Calculated properties

ScCoGe (space group P-62m) by HSE06 -> calculated VBM–CBM gap 0.0 eV
Ti6Co5Cu (space group Immm, No. 71), (001)-oriented surface, 6.3 Å film by PBEsol -> work function Φ 4.2 eV
Ca3Al2O6 (space group I4/mmm, No. 139), Se incorporated on the O sublattice (Se_O) (next to 1 Al), 1 in 30 by HSE06 (remark: doubtful: it includes the strain energy of another functional's geometry) -> substitution energy E_sub 4.2 eV
NP-LaPdSn, (001)-oriented surface, 4.0 Å film by HSE06 -> calculated VBM–CBM gap 0.0 eV
ZnAs2F12 (space group P-1, No. 2), O incorporated on the F sublattice (O_F) (site 6 of 6), 1 in 36 by r2SCAN+D3(BJ) (remark: doubtful: it includes the strain energy of another functional's geometry) -> substitution energy E_sub 3.3 eV
ScZrRuIr (space group Imm2, No. 44) by PBEsol -> DOS within ~0.4 eV of EF 0.354 states/eV per atom, G_Hill 84.25 GPa, aggregate Young's modulus Y (VRH) 220.4 GPa, Poisson's ratio (Voigt–Reuss–Hill average) 0.308, longitudinal wave velocity of the polycrystalline aggregate 5.312 km/s, polycrystalline shear wave velocity 2.799 km/s
ZrWGe (space group Pnma, No. 62), (100)-oriented surface, 14.0 Å film by r2SCAN -> mean NN distance 2.622 Å, z_max − z_min of the slab's atomic positions 12.94 Å, shortest interatomic distance 2.464 Å
Sr2Au3Ag (space group Cm, No. 8), neutral vacant Ag site (Vac_Ag), 24-atom cell, from the pure elements by optPBE-vdW (remark: doubtful: it includes the strain energy of another functional's geometry) -> defect formation energy 0.4 eV
Al, (0001) film, about 14 Å thick by HSE06 (remark: doubtful) -> DOS within ~0.2 eV of EF 0.463 states/eV per atom
HfTiSe3Te (space group Pm, No. 6), neutral vacant Se site (Vac_Se) (site 2 of 3), 24-atom cell, from the pure elements by PET-OMAD-S (machine-learned potential) (remark: doubtful: it includes the strain energy of another functional's geometry) -> defect formation energy 2.4 eV
Rb3Cd2Cl7 (space group I4/mmm), (100) surface, 7.8 Å film by r2SCAN+D4 -> calculated min. direct gap 3.644 eV
Sn5Se5S (space group C2/m, No. 12) by r2SCAN-L (remark: doubtful: it includes the strain energy of another functional's geometry) -> enthalpy of formation -0.4 eV atom⁻¹
Ga2Al2Te3Se3 (space group P1) by LDA (remark: doubtful: it includes the strain energy of another functional's geometry) -> mixing enthalpy with respect to Cc GaAlTe3 and Cc GaAlSe3 20.34 meV per atom
NbMoSi (space group Pnma, No. 62), (001)-oriented surface, 4.0 Å film by r2SCAN -> mean NN distance 2.551 Å, z_max − z_min of the slab's atomic positions 2.470 Å, shortest interatomic distance 2.506 Å
KMnCl3 (space group P4/mbm), (100) surface, 10.3 Å film by TPSS (remark: not the ground state) -> ionisation energy 5.5 eV
Ag3GaBi3S8 (space group R-3m), neutral Ga interstitial, 30-atom cell by PBEsol -> DOS within ~0.4 eV of EF 0.110 states/eV per atom